neutral Be atom interacting with a neutral Sn atom in vacuum, lowest electronic state found, relative to the separated-atom limit
functional: scalar-relativistic Hartree-Fock
remark: not checked against measurements
interatomic potential energy U(r) at r = 0.4 Å: 815.4 eV
interatomic potential energy U(r) at r = 0.45 Å: 604.0 eV
interatomic potential energy U(r) at r = 0.5 Å: 461.4 eV
interatomic potential energy U(r) at r = 0.6 Å: 278.4 eV
interatomic potential energy U(r) at r = 0.7 Å: 167.7 eV
interatomic potential energy U(r) at r = 0.8 Å: 103.9 eV

neutral S atom interacting with a neutral Pt atom in vacuum, lowest electronic state found, relative to the separated-atom limit
functional: scalar-relativistic ωB97M-V
remark: not checked against measurements; lacks spin-orbit coupling, which matters here
interatomic potential energy U(r) at r = 1 Å: 127.8 eV
interatomic potential energy U(r) at r = 1.1 Å: 77.35 eV
interatomic potential energy U(r) at r = 1.2 Å: 46.44 eV
interatomic potential energy U(r) at r = 1.3 Å: 27.07 eV
interatomic potential energy U(r) at r = 1.4 Å: 14.75 eV
interatomic potential energy U(r) at r = 1.5 Å: 6.891 eV

neutral H atom interacting with a neutral Pt atom in vacuum, lowest electronic state found, relative to the separated-atom limit
functional: scalar-relativistic r2SCAN
remark: not checked against measurements; lacks spin-orbit coupling, which matters here
interatomic potential energy U(r) at r = 0.45 Å: 180.7 eV
interatomic potential energy U(r) at r = 0.5 Å: 131.2 eV
interatomic potential energy U(r) at r = 0.6 Å: 70.79 eV
interatomic potential energy U(r) at r = 0.7 Å: 38.71 eV
interatomic potential energy U(r) at r = 0.8 Å: 20.74 eV
interatomic potential energy U(r) at r = 0.9 Å: 10.30 eV

neutral Ag atom interacting with a neutral Cs atom in vacuum, lowest electronic state found, relative to the separated-atom limit
functional: scalar-relativistic Hartree-Fock
remark: not checked against measurements
interatomic potential energy U(r) at r = 2.4 Å: 1.793 eV
interatomic potential energy U(r) at r = 2.6 Å: 0.873 eV

neutral O atom interacting with a neutral Ti atom in vacuum, lowest electronic state found, relative to the separated-atom limit
functional: scalar-relativistic MP2
remark: not checked against measurements
interatomic potential energy U(r) at r = 0.125 Å: 8872.6 eV
interatomic potential energy U(r) at r = 0.15 Å: 6500.1 eV
interatomic potential energy U(r) at r = 0.2 Å: 3766.7 eV
interatomic potential energy U(r) at r = 0.25 Å: 2342.8 eV
interatomic potential energy U(r) at r = 0.3 Å: 1549.6 eV
interatomic potential energy U(r) at r = 0.35 Å: 1081.7 eV

neutral P atom interacting with a neutral Cs atom in vacuum, lowest electronic state found, relative to the separated-atom limit
functional: scalar-relativistic r2SCAN
remark: not checked against measurements
interatomic potential energy U(r) at r = 2 Å: 2.347 eV
interatomic potential energy U(r) at r = 2.2 Å: 0.736 eV
interatomic potential energy U(r) at r = 2.4 Å: -0.085 eV
interatomic potential energy U(r) at r = 2.6 Å: -0.865 eV

neutral Se atom interacting with a neutral Sb atom in vacuum, lowest electronic state found, relative to the separated-atom limit
functional: scalar-relativistic MP2
remark: not checked against measurements
interatomic potential energy U(r) at r = 1.3 Å: 55.09 eV
interatomic potential energy U(r) at r = 1.4 Å: 35.83 eV
interatomic potential energy U(r) at r = 1.5 Å: 22.63 eV
interatomic potential energy U(r) at r = 1.6 Å: 13.55 eV
interatomic potential energy U(r) at r = 1.8 Å: 3.188 eV
interatomic potential energy U(r) at r = 2 Å: -1.239 eV

an isolated pair of neutral N and Ru atoms, lowest electronic state found, relative to the separate atoms
functional: scalar-relativistic LDA
remark: not checked against measurements
interatomic potential energy U(r) at r = 0.45 Å: 841.1 eV
interatomic potential energy U(r) at r = 0.5 Å: 623.4 eV
interatomic potential energy U(r) at r = 0.6 Å: 347.3 eV
interatomic potential energy U(r) at r = 0.7 Å: 188.0 eV
interatomic potential energy U(r) at r = 0.8 Å: 99.53 eV
interatomic potential energy U(r) at r = 0.9 Å: 51.26 eV

neutral Zn atom interacting with a neutral Br atom in vacuum, lowest electronic state found, relative to the separated-atom limit
functional: scalar-relativistic LDA
remark: not checked against measurements
interatomic potential energy U(r) at r = 1.2 Å: 41.93 eV
interatomic potential energy U(r) at r = 1.3 Å: 26.11 eV
interatomic potential energy U(r) at r = 1.4 Å: 15.79 eV
interatomic potential energy U(r) at r = 1.5 Å: 9.025 eV
interatomic potential energy U(r) at r = 1.6 Å: 4.611 eV
interatomic potential energy U(r) at r = 1.8 Å: -0.035 eV

neutral Se atom interacting with a neutral La atom in vacuum, lowest electronic state found, relative to the separated-atom limit
functional: scalar-relativistic PBE0
remark: not checked against measurements
interatomic potential energy U(r) at r = 1.3 Å: 69.56 eV
interatomic potential energy U(r) at r = 1.4 Å: 46.50 eV
interatomic potential energy U(r) at r = 1.5 Å: 30.39 eV
interatomic potential energy U(r) at r = 1.6 Å: 18.89 eV
interatomic potential energy U(r) at r = 1.8 Å: 5.129 eV
interatomic potential energy U(r) at r = 2 Å: -1.435 eV

neutral Li atom interacting with a neutral V atom in vacuum, lowest electronic state found, relative to the separated-atom limit
functional: scalar-relativistic LDA
remark: not checked against measurements
interatomic potential energy U(r) at r = 1.3 Å: 4.290 eV
interatomic potential energy U(r) at r = 1.4 Å: 2.853 eV
interatomic potential energy U(r) at r = 1.5 Å: 1.744 eV
interatomic potential energy U(r) at r = 1.6 Å: 0.977 eV
interatomic potential energy U(r) at r = 1.8 Å: -0.110 eV
interatomic potential energy U(r) at r = 2 Å: -0.817 eV

neutral Cd atom interacting with a neutral Cs atom in vacuum, lowest electronic state found, relative to the separated-atom limit
functional: scalar-relativistic PBE0
remark: not checked against measurements
interatomic potential energy U(r) at r = 0.35 Å: 9546.4 eV
interatomic potential energy U(r) at r = 0.4 Å: 6668.6 eV
interatomic potential energy U(r) at r = 0.45 Å: 4825.7 eV
interatomic potential energy U(r) at r = 0.5 Å: 3568.9 eV
interatomic potential energy U(r) at r = 0.6 Å: 2010.3 eV
interatomic potential energy U(r) at r = 0.7 Å: 1180.1 eV